Computed values

Within r²SCAN, tetragonal NaInGa<sub>2</sub>S<sub>4</sub> [I4/m] is found to have a V/N of 23.7 A^3/atom.

Within DFT-LDA, rhombohedral GaAl<sub>3</sub>Sb<sub>4</sub> [R3m] is found to have a V/N of 28.2 A^3/atom.

Within r²SCAN, rhombohedral Ge<sub>3</sub>Si<sub>7</sub> [R3m] is found to have a V/N of 20.9 A^3/atom.

Within optB88-vdW, tetragonal NiPtAl<sub>2</sub> [P4/mmm] is found to have a V/N of 13.5 A^3/atom.

Within r²SCAN, orthorhombic Au<sub>2</sub>InGaO<sub>4</sub> [Pnnm] is found to have a V/N of 13.3 A^3/atom.

Within r²SCAN+D3(BJ)-ATM+SOC, CsKRb2Mg4Sb4 [I4mm] is found to have a V/N of 33.6 A^3/atom.

Within r²SCAN, rhombohedral Ir<sub>2</sub>PtAl<sub>4</sub> [R-3m] is found to have a V/N of 14.9 A^3/atom.

Within PBEsol+U, monoclinic Mg<sub>3</sub>Zn<sub>3</sub>S<sub>2</sub>Te<sub>4</sub> [Cm] is found to have a V/N of 26.7 A^3/atom.

orthorhombic Cu<sub>2</sub>HgSiS<sub>2</sub>Se<sub>2</sub> [Fmm2] was studied in r²SCAN, where its V/N equals 20.8 A^3/atom.

orthorhombic TaV<sub>2</sub>C<sub>2</sub> [Immm] was studied in DFT-LDA, where its V/N equals 11.0 A^3/atom.

Within HSE, monoclinic Sr<sub>3</sub>Ca<sub>3</sub>CoCu<sub>2</sub>Al<sub>3</sub> [Cm] is found to have a V/N of 31.3 A^3/atom.

cubic SnS<sub>2</sub> [Fd-3m] (under uniaxial strain of -1.2% in the [001] direction) was studied in GGA-PBEsol, where its V/N equals 23.1 A^3/atom.